First-principles data

* O/Pd(111) (30 L O2 at 200 K): r2SCAN (VASP) differential adsorption energy ΔE_diff of the last O adatoms -1.59 eV, adsorption energy averaged over all adsorbed O atoms -1.55 eV
* Cu Σ17(410) GB with a tight-site vacancy: r²SCAN excess volume ΔV/A 0.411 Å, GB resistance-area product (RA) 0.146 fΩ m²
* +1%-strained Ni(1 ML)/Co(0001) surface with adsorbed oxygen: r2SCAN (VASP, free layers: 2, k points: 12, layers: 4) oxygen adsorption energy (θ = 1/4 ML) -2.34 eV
* C-doped Mo Σ13(320) GB (interstitial site 1): r2SCAN (CP2K, on a learned potential's structure, transmission mesh ang: 130) GB resistance-area product (RA) 0.695 fΩ m²
* O/Pt(1 ML)/Ir(111) (1000 L O2 dosed at 400 K): kinetic Monte Carlo on r2SCAN (VASP) O coverage 0.00 ML
* O/Ru(0001) at +2% strain after exposure to 14 L of O2 at 400 K: kinetic Monte Carlo on BEEF-vdW (VASP) O coverage 0.68 ML
* AlH + H3Si–Cl insertion reaction: CCSD(T) (Psi4, basis: cc-pV(T+d)Z) complex binding energy 10.07 kJ mol⁻¹
* the insertion of SiCl2 into H3Si-Cl: CCSD(T) (Psi4, basis: cc-pV(T+d)Z) insertion barrier relative to separated reactants 57.76 kJ mol⁻¹
* antimony dopant occupying silicon site 22 (surrounded by 7 Ti, 1 Ge and 1 Si) in the film of an a-Ti0.50(Si,Ge)0.50-on-Si0.5Ge0.5 contact (wide sample 4): r2SCAN (our DFT code, on VASP's structure) impurity segregation energy from the bulk -0.81 eV, change in n-type Schottky barrier height -0.008 eV
* Cu Σ9(114) GB with S segregated to the spacious substitutional site: PET-MAD (a learned potential) grain boundary segregation energy per defect 0.22 eV, grain boundary energy 0.82 J/m^2, excess volume ΔV/A 0.752 Å
* Σ17(530) boundary in molybdenum with S inserted in cavity 1 and C in cavity 3: r²SCAN excess volume ΔV/A 0.675 Å, GB resistance-area product (RA) 1.314 fΩ m²
* silicon contacted by amorphous Ti0.33Si0.67 (sample 3) with P in place of Si at site 1 of plane 3 (4 neighboring Si atoms): HSE06 + SOC impurity segregation energy from the bulk -0.64 eV, change in n-type Schottky barrier height -0.791 eV
* a Σ5(210) grain boundary in Mo with O in hole 1 and S in hole 2 and its roomy atom taken out, in a 2-fold cell: r2SCAN (VASP, on a learned potential's structure, coarse mesh, cutoff ev: 450, semicore: True) grain boundary segregation energy per defect -2.06 eV
* Cl-decorated Σ3(111) GB in W (interstitial position 1): r2SCAN (our DFT code, on a learned potential's structure, lead ang: 30, mesh ang: 30, transmission mesh ang: 130) GB resistance-area product (RA) 1.708 fΩ m²
* (11-22) ruthenium grain boundary containing an interstitial oxygen impurity in cavity 1: r2SCAN (CP2K, on a learned potential's structure, transmission mesh ang: 130) GB resistance-area product (RA) 0.506 fΩ m²
* As for Si in plane 4 (site 1, with 4 Si as neighbours) at a contact of amorphous Ti0.50Si0.50 on Si, sample 3: r2SCAN (our DFT code, on VASP's structure, k points: 4) impurity segregation energy from the bulk -0.13 eV, change in n-type Schottky barrier height -0.247 eV